Calculations on Hf on Dy's site in Dy2O3 (Ia-3) (on the 8a site with 6 O neighbours at a mean 2.28 Å) with r2SCAN meta-GGA yield a Hf–O nearest-neighbour bond length for charge -1 of 2.11 angstrom and a Hf displacement from the ideal lattice site, charge state -1 of 0.30 angstrom.
With HSE06 hybrid DFT, we obtain for Hf on Sn's site in α-SnO (P4/nmm) (remark: this charge state isn't settled) a Hf–O nearest-neighbour bond length for charge +2 of 2.03 angstrom, a Hf displacement from the ideal lattice site, charge state +2 of 0.16 angstrom, a Hf–O nearest-neighbour bond length for charge +1 of 2.04 angstrom and a Hf displacement from the ideal lattice site, charge state +1 of 0.24 angstrom.
With r2SCAN meta-GGA, we obtain for Hf on Zn's site in Zn2SnO4 (P4122) (on the 4a site with 6 O neighbours at a mean 2.13 Å) a Hf–O nearest-neighbour bond length for charge +2 of 2.01 angstrom and a Hf displacement from the ideal lattice site, charge state +2 of 0.05 angstrom.
Calculations on Hf on Al's site in YAG (Y3Al5O12) (Ia-3d) (on the 16a site with 6 O neighbours at a mean 1.92 Å) with DD-RSH-CAM (remark: this charge state isn't settled) yield a Hf–O nearest-neighbour bond length for charge +1 of 2.05 angstrom, a Hf displacement from the ideal lattice site, charge state +1 of 0.00 angstrom, a Hf–O nearest-neighbour bond length for charge -1 of 2.02 angstrom and a Hf displacement from the ideal lattice site, charge state -1 of 0.19 angstrom.
With DD-RSH-CAM, we obtain for substitutional Hf on the Al site in normal spinel MgAl2O4 a Hf–O nearest-neighbour bond length for charge -2 of 2.21 angstrom and a Hf displacement from the ideal lattice site, charge state -2 of 0.31 angstrom.
Calculations on substitutional Hf on the In site in ZnInGaO4 (No. 160) with DD-RSH-CAM yield a Hf–O nearest-neighbour bond length for charge +1 of 2.10 angstrom and a Hf displacement from the ideal lattice site, charge state +1 of 0.09 angstrom.
Calculations on Hf on Y's site in rhombohedral YOF (R-3m) with DD-RSH-CAM yield a Hf–O nearest-neighbour bond length for charge +1 of 2.05 angstrom, a Hf displacement from the ideal lattice site, charge state +1 of 0.12 angstrom, a Hf–O nearest-neighbour bond length for charge 0 of 2.03 angstrom, a Hf displacement from the ideal lattice site, charge state 0 of 0.12 angstrom, a Hf–O nearest-neighbour bond length for charge -1 of 2.02 angstrom and a Hf displacement from the ideal lattice site, charge state -1 of 0.13 angstrom.
Calculations on substitutional Hf on the Y site in cubic Y2O3 (24d site, 6-fold O coordination, mean distance 2.28 Å) with r2SCAN meta-GGA (remark: this charge state isn't settled) yield a Hf–O nearest-neighbour bond length for charge -1 of 2.07 angstrom and a Hf displacement from the ideal lattice site, charge state -1 of 0.44 angstrom.
Calculations on substitutional Hf on the Nb site in ferroelectric LiNbO3 (No. 161) with HSE06 hybrid DFT yield a Hf–O nearest-neighbour bond length for charge +3 of 1.93 angstrom, a Hf displacement from the ideal lattice site, charge state +3 of 0.36 angstrom, a Hf–O nearest-neighbour bond length for charge -1 of 2.00 angstrom and a Hf displacement from the ideal lattice site, charge state -1 of 0.05 angstrom.
Calculations on substitutional Hf on the Al site in alpha-Al2O3 (No. 167) with DD-RSH-CAM yield a Hf–O nearest-neighbour bond length for charge +1 of 1.97 angstrom, a Hf displacement from the ideal lattice site, charge state +1 of 0.11 angstrom, a Hf–O nearest-neighbour bond length for charge 0 of 2.02 angstrom, a Hf displacement from the ideal lattice site, charge state 0 of 0.14 angstrom, a Hf–O nearest-neighbour bond length for charge -1 of 2.03 angstrom and a Hf displacement from the ideal lattice site, charge state -1 of 0.23 angstrom.
With HSE06 hybrid DFT, we obtain for substitutional Hf on the Zr site in monoclinic ZrO2 (remark: this charge state isn't settled) a Hf–O nearest-neighbour bond length for charge +2 of 2.05 angstrom, a Hf displacement from the ideal lattice site, charge state +2 of 0.22 angstrom, a Hf–O nearest-neighbour bond length for charge 0 of 2.06 angstrom and a Hf displacement from the ideal lattice site, charge state 0 of 0.01 angstrom.
Calculations on substitutional Hf on the Ge site in α-quartz GeO2 (No. 152) with DD-RSH-CAM (remark: this charge state isn't settled) yield a Hf–O nearest-neighbour bond length for charge +4 of 1.86 angstrom, a Hf displacement from the ideal lattice site, charge state +4 of 2.14 angstrom, a Hf–O nearest-neighbour bond length for charge 0 of 1.92 angstrom and a Hf displacement from the ideal lattice site, charge state 0 of 0.12 angstrom.